{"formula": "gas-phase formation of SiHBrCl2 and BBr2Cl from SiHCl3 and BBr3 via ligand exchange", "xc": "ωB97X-D3(BJ)", "Si–Br internuclear separation for the new bond in the first-listed product [Å]": 2.19, "Mayer bond index for the Si-Br bond formed in the first product": 1.21, "q_Si (Hirshfeld, product 1) [e]": 0.33, "d(B–Cl) of the new bond in the second product [Å]": 1.73, "B-Cl Mayer BO (bond formed, product 2)": 1.36, "B Hirshfeld charge (product 2) [e]": 0.11}